Within r²SCAN, Sc2TiGa [P4/mmm] (on the lattice of Sc2HfGa) is found to have a DOS within ~0.2 eV of E_F of 0.985 states/eV per atom, an average Fermi velocity of 2.846 10⁵ m/s, an unscreened plasma energy averaged over polarisation directions of 3.616 eV, an in-plane Drude plasma frequency of 4.076 eV, a Drude plasma energy ħω_p along the c axis of 2.450 eV and a bulk resistivity × MFP, directional mean of 12.70 10⁻¹⁶ Ω m².